Computed values

## AgAlO2 (P63/mmc), Cr substituting for Ag, 1 in 8
DD-r²SCANH results
theoretical widest gap near the Fermi level: 1.299 eV
theoretical gap between filled and empty levels: 1.299 eV
net spin moment of the cell: 5 μB
largest spin moment on one atom: 4.134 μB
lab value: undoped AgAlO2 (β, cristobalite type): band gap = 2.95 eV

## NaLaTi2O6 (Pmn2_1), Va_O× (site 2 of 4), supercell of 40 atoms
HSE06 results
theoretical widest gap near the Fermi level: 2.807 eV
theoretical gap between filled and empty levels: 0.000 eV
largest spin moment on one atom: 0.148 μB

## Mg3RhAl3Si2 (P-62m), (10-10) surface, 11.6 Å film
optB88-vdW results
density of states within about 0.2 eV of the Fermi level: 0.325 states/eV per atom

## Cs3NaTe4 (Immm), (100) surface, 8.6 Å film
PBEsol+D3 results
remark: doubtful: it includes the strain energy of another functional's geometry
surface energy: 0.28 J/m²

## Ta2C(10-10) (P-31m), film thickness 7.8 Å
r²SCAN+SOC results
work function: 3.52 eV

## AlBNP (R3m), Cd_Al, sublattice concentration 1/13
rVV10 results
substitution energy: 3.12 eV

## PdRh2PtAg2 (C2/m)
r²SCAN+rVV10 results
density of states within about 0.4 eV of the Fermi level: 1.189 states/eV per atom
energy of mixing from RhPtAg and PdRhAg in the P2/m structure: -2.829 meV/atom

## ScAu2Zn (Fm-3m), (110) surface, 9.2 Å film
optPBE-vdW results
theoretical band gap: 0.00 eV

## VRuCoNi (Pmmm)
r2SCAN results
remark: doubtful
density of states within about 0.4 eV of the Fermi level: 0.657 states/eV per atom
spin polarisation near the Fermi level: -33.30 %
largest spin moment on one atom: 1.631 μB

## Y3PSb2 (I4/mmm)
PBEsol results
density of states within about 0.2 eV of the Fermi level: 0.143 states/eV per atom
shear modulus (Hill average): 42.49 GPa
Young's modulus (Hill average): 106.3 GPa
elastic constant C11: 123.4 GPa
elastic constant C12: 67.01 GPa
elastic constant C13: 20.92 GPa

## Fe2CoPt(1 0 0) (I-4m2), film thickness 3.6 Å
PBEsol+DMFT results
largest lasting moment of a d shell in the paramagnet: 2.781 μB
largest instantaneous moment of a d shell: 2.923 μB

## Pb2Sn2Se2STe (Amm2)
LDA results
remark: doubtful: the gap is so narrow that the bands may be inverted
mean electron mass: 0.25 electron masses

## Ca2In2S5 (P-3m1)
rVV10 results
lowest optical phonon at the zone centre (negative if imaginary): 29.91 cm⁻¹

## Ag3CuAl3(1 1 0) (I4mm), film thickness 4.2 Å
HSE06 results
remark: doubtful
density of states within about 0.2 eV of the Fermi level: 0.241 states/eV per atom

## TiNbNi (Ima2)
optB88-vdW results
theoretical band gap: 0.00 eV

## Ti3SiC (Cmcm), Mo_Ti (14-fold site), sublattice concentration 1/18
LDA results
density of states within about 0.4 eV of the Fermi level: 0.593 states/eV per atom

## MgCdCu2O4 (Cmmm)
r2SCAN results
remark: doubtful: the cell's symmetry or starting geometry may have kept it from a lower structure
mean distance from Cu to its 6 nearest neighbours: 2.171 Å

## Hg4ZnSe2Te3(11-20) (R3m), film thickness 4.4 Å
HSE06 results
remark: doubtful: it includes the strain energy of another functional's geometry
surface energy: 0.07 J/m²

## chalcopyrite AgAlTe2
DD-RSH-CAM results
theoretical widest gap near the Fermi level: 2.340 eV
theoretical gap between filled and empty levels: 2.340 eV
lab value: band gap = 2.27 eV (chalcopyrite, direct)

## Ba2Ag2AsSb(11-20) (P-6m2), film thickness 9.4 Å
r²SCAN+D3(BJ)-ATM results
electron affinity: 2.81 eV

## Ba2SrFe3O9 (P-3m1)
PET-OMat-S (machine-learned potential) results
transverse speed of sound in a polycrystal: 3.658 km/s
elastic Debye temperature: 517.3 K

## Sr2Zn6Ga3(10-10) (P-62m), film thickness 13.3 Å
r2SCAN results
work function: 3.24 eV

## Ca2CoCu2O5 (Cmmm)
r2SCAN results
density: 4.863 g/cm³
mean distance to the nearest neighbour: 2.016 Å
lattice constant a: 3.874 Å
lattice constant b: 19.01 Å
lattice constant c: 3.211 Å
mean distance from Cu to its 4 nearest neighbours: 1.928 Å

## MnB2 (P6/mmm), N substituting for B, 1 in 16
PBEsol results
substitution energy: 2.01 eV

## Fe2ZnAl (I-4m2)
LDA results
net moment: 1.02 μB per atom

## Cd6S2SeTe3 (P3m1), Va_Cd× (site 6 of 6), supercell of 36 atoms
DD-RSH-CAM results
theoretical gap between filled and empty levels: 0.000 eV
net spin moment of the cell: 0.000 μB
largest spin moment on one atom: 0.006 μB

## La8Al2Ge(0 0 1) (C2/m), film thickness 13.4 Å
r²SCAN+SOC results
work function: 2.71 eV

## RaAg2SnS4 (I222), Va_Sn×, 32-atom supercell, referenced to the pure elements
r2SCAN results
defect formation energy: 5.65 eV

## RuCo4Ni (Amm2), (010) surface, 5.0 Å film
PBEsol results
work function: 4.62 eV

## karrooite (MgTi2O5), substitutional vanadium impurity at the Ti site, sublattice concentration 1/12
HSE06 results
theoretical widest gap near the Fermi level: 3.434 eV
theoretical gap between filled and empty levels: 3.434 eV
net spin moment of the cell: 1 μB
largest spin moment on one atom: 0.793 μB
lab value: undoped MgTi2O5 (Cmcm): band gap = 3.6 eV (298 K)

## Mg4MoW3N8 (Imm2)
r2SCAN results
mean distance from W to its 6 nearest neighbours: 2.124 Å

## TiIr3 (P6_3/mmc), Mo_Ti, sublattice concentration 1/6
AM05 results
remark: doubtful: it includes the strain energy of another functional's geometry
substitution energy: 0.70 eV